Formula  System  Theory  Remark  Result
Ge(100)-(2×1), with one OH and one H on each dimer, and every OH on the same side of the row  Cl atom (in ClF, which has no bond to the surface; bonded to F) of reacted ClF3 (split into ClF (with no bond to the surface) and 2 × F (on Ge)), coverage 0.78 per nm²  r²SCAN ΔSCF on r²SCAN+rVV10 geometries  other products may be lower; less sure, as electrons probably drifted into a level that the hole pulls down; a charge-transfer final state, so the main line may lie higher  BE(Cl 2p3/2) relative to E_vac of the surface prior to adsorption (single-line experimental calibration) 204.22 eV
Ru(0001), with a quarter layer of O in hcp hollows (2×2)  Cl atom (bonded to W; one of 2 alike) of intact adsorbed WOCl4, coverage 0.99 per nm²  r²SCAN ΔSCF on r²SCAN+rVV10 geometries  its lab check passed, but had no case like this; at best metastable, as a reacted form is lower  Cl 2p3/2 BE (vs. EF, one-point calibration to experiment) 197.93 eV
(111) face of TiN with NH filling all positions of the missing next nitrogen layer  Cl atom (in Cl3Zr; bonded to Zr; accepting an H bond from N; one of 3 alike) of the adsorbed product of the step N-H* + ZrCl4 → N-ZrCl3* + HCl, adsorbed at an areal density of 1.08/nm²  RPBE ΔSCF on r²SCAN+rVV10 geometries  its lab check passed, but had no case like this; an idealized termination; the product may have lower forms  Cl 2p3/2 BE (vs. EF, one-point calibration to experiment) 198.43 eV
bare MgO(100)  Cl atom (in Cl3Ti; bonded to Ti; Cl-Ti 2.21 Å) of the adsorbed product of the step TiCl4 → TiCl3* + Cl*, coverage 0.71 per nm²  r²SCAN ΔSCF on r²SCAN+rVV10 geometries  its lab check passed, but had no case like this; the product may have lower forms  BE(Cl 2p3/2) relative to E_vac of the surface prior to adsorption (single-line experimental calibration) 203.31 eV
hydroxylated monoclinic HfO2(-111) surface (2.3 terminal OH/nm², 2.3 bridging OH/nm²)  Cl atom (bonded to Hf of the surface; accepting an H bond from O) of reacted SiMe2Cl2 (split into C2H6ClSi (on Hf and O) and Cl (on Hf)), adsorbed at an areal density of 0.76/nm²  HSE06 ΔSCF on r²SCAN+rVV10 geometries  its lab check passed, but had no case like this; other products may be lower  BE(Cl 2p3/2) relative to E_vac of the surface prior to adsorption (single-line experimental calibration) 202.90 eV
fully dehydroxylated α-quartz SiO2(0001) face with surface siloxane bridges  Cl atom (bonded to Al) of intact adsorbed AlMe2Cl, adsorbed at an areal density of 0.70/nm²  HSE06 ΔSCF on r²SCAN+rVV10 geometries  its lab check passed, but had no case like this  BE(Cl 2p3/2) relative to E_vac of the surface prior to adsorption (single-line experimental calibration) 203.98 eV
pristine (0001) facet of α-phase Al2O3  Cl atom (in Cl2Si; bonded to Si, and to Al of the surface; Cl-Si 2.35 Å, Cl-surface Al 2.28 Å) of the adsorbed product of the step SiCl3* → SiCl2* + Cl* (earlier: Si2Cl6 dissociates at its bond to SiCl3; SiCl3 = trichlorosilyl), adsorbed at an areal density of 0.73/nm²  PBEsol ΔSCF on r²SCAN+rVV10 geometries  its lab check passed, but had no case like this; the product may have lower forms  BE(Cl 2p3/2) relative to E_vac of the surface prior to adsorption (single-line experimental calibration) 205.18 eV
dimerized (100) surface of Si0.5Ge0.5 with (2×1) periodicity and one chlorine atom adsorbed on each dimer atom  surface Cl atom (bonded to Ge, and to Al of the adsorbate; 0.1 Å above the adsorbate-free surface's top heavy atom) beside reacted AlMe3 (split into C2H6AlCl (with Cl from the slab, on Cl) and CH3 (on Si)), adsorbed at an areal density of 0.82/nm²  PBEsol ΔSCF on r²SCAN+rVV10 geometries  its lab check passed, but had no case like this; one random arrangement of the alloy; other products may be lower  BE(Cl 2p3/2) relative to E_vac of the surface prior to adsorption (single-line experimental calibration) 204.84 eV
adsorbate-free cubic-phase TaN(100) with structural distortion  Cl atom (bonded to W, and to Ta of the surface; Cl-W 2.43 Å, Cl-surface Ta 2.41 Å; one of 2 alike) of intact adsorbed WCl5, adsorbed at an areal density of 0.65/nm²  RPBE ΔSCF on r²SCAN+rVV10 geometries  its lab check passed, but had no case like this; the thin slab distorts; the surface is metastable, as it has a lower form; the slab is probably too thin, so it may be 0.4 eV off  Cl 2p3/2 BE (vs. EF, one-point calibration to experiment) 199.51 eV
bare anatase TiO2(101)  Cl atom (bonded to Al, and to Ti of the surface; one of 2 alike) of intact adsorbed AlCl3, coverage 0.86 per nm²  r²SCAN ΔSCF on r²SCAN+rVV10 geometries  its lab check passed, but had no case like this  BE(Cl 2p3/2) relative to E_vac of the surface prior to adsorption (single-line experimental calibration) 204.48 eV
clean Rh(111)  Cl atom (in Cl3MoO; bonded to Mo, and to 2 Rh of the surface) of the adsorbed product of the step MoOCl4 → MoOCl3* + Cl*, adsorbed at an areal density of 1.01/nm²  RPBE ΔSCF on r²SCAN+rVV10 geometries  its lab check passed, but had no case like this; the product may have lower forms  Cl 2p3/2 BE (vs. EF, one-point calibration to experiment) 198.62 eV
hydroxyl-terminated wurtzite ZnO(0001) with bridging OH at a surface density of 5.6 nm⁻²  Cl atom (bonded to O and Zn of the surface; accepting an H bond from O) of reacted Cl2 (split into Cl (on Zn) and Cl (on O and Zn)), adsorbed at an areal density of 0.92/nm²  PBEsol ΔSCF on r²SCAN+rVV10 geometries  its lab check passed, but had no case like this; the slab has an unscreened polarization field; the slab's own field lowers the top's lines by roughly 0.2 eV against the substrate's; other products may be lower; less sure, as electrons probably drifted into a level that the hole pulls down  BE(Cl 2p3/2) relative to E_vac of the surface prior to adsorption (single-line experimental calibration) 203.88 eV
bare C54-TiSi2(001)  Cl atom (in Cl3Mo; bonded to Mo, and to Ti of the surface; one of 2 alike) of reacted MoCl5 (split into Cl3Mo (on Si and Ti) and 2 × Cl (on Ti)), coverage 0.64 per nm²  RPBE ΔSCF on r²SCAN+rVV10 geometries  its lab check passed, but had no case like this; the thin slab distorts; the surface is metastable, as it has a lower form; may be in another magnetic state; other products may be lower  Cl 2p3/2 BE (vs. EF, one-point calibration to experiment) 198.73 eV
pristine β-Si3N4(0001)  Cl atom (bonded to Si of the surface; one of 2 alike) of reacted Cl2 (split into 2 × Cl (on Si)), adsorbed at an areal density of 0.67/nm²  r²SCAN ΔSCF on r²SCAN+rVV10 geometries  its lab check passed, but had no case like this; the surface is metastable, as it has a lower form; other products may be lower  BE(Cl 2p3/2) relative to E_vac of the surface prior to adsorption (single-line experimental calibration) 204.59 eV
Al2SiO5 on GaN(0001)  added Cl atom (bonded to 1 Ga at 2.19 Å and 1 Al at 2.58 Å with an angle of 138°; 0.9 Å into the amorphous Al2SiO5 from the interface at the Ga face (0001) of GaN) at a Ga dangling bond (backed by three N) with added Cl (charge 0; 0.1 Å into the GaN from the interface at the Ga face (0001) of GaN) in a stack  HSE06 ΔSCF  atoms' shifts narrowly missed their lab check; one small model of the interface; includes a wider rearrangement of the stack  Cl 2p3/2 core-level energy below the GaN valence band maximum, with one-point calibration to experiment 196.61 eV